Computed values

According to ωB97M-V/C-PCM//B3LYP-D4, the aqueous cleavage of the Si-N bond of Si(NH2)2F-NHSiH3 (a cluster model of silicon nitride) by NH3 (3 further explicit waters, etchant at 1 mol/L, associative path) (remark: this method missed its lab check) has a relative Gibbs energy of intermediate 4 (adduct, 25 °C, separated reactants taken as zero) of 84.2 kJ mol⁻¹, a G<sub>rel</sub> (TS5, H transfer, 25 °C, zero at separated reactants) of 81.6 kJ mol⁻¹, a G(fifth intermediate, adduct) − G(separated reactants) at 25 °C of 74.9 kJ mol⁻¹, a G<sub>rel</sub> of the 6th TS (Si–N bond scission, T = 25 °C, zero at separated reactants) of 81.8 kJ mol⁻¹ and a Gibbs free energy change from the separated reactants to the product complex at 25 °C of 7.6 kJ mol⁻¹.